DFT results

Cs4BeAs2 (#166)
functional: PET-OMat-S+D3(BJ) (machine-learned potential)
C44: 5.07 GPa
Poisson's ratio (Hill): 0.287
longitudinal wave velocity of the polycrystalline aggregate: 2.377 km/s
vt (polycrystal): 1.299 km/s
Debye characteristic temperature from elastic data: 124.0 K

SrCa2N2 (#164)
functional: EV93
computed Eg^dir: 2.043 eV

In2S2Se (#44)
functional: r2SCAN meta-GGA
D_calc: 4.459 g/cc
average nearest-neighbor distance: 2.516 Å
lattice parameter a: 3.979 Å
length of lattice vector b: 12.35 Å
cell parameter along the c axis: 5.650 Å
average distance from the In site to its 4 nearest neighbors: 2.519 Å

MgMoN2 (#194), (10-10) biaxial strain, ε = -1.5%
functional: rSCAN
computed E_gap: 0.80 eV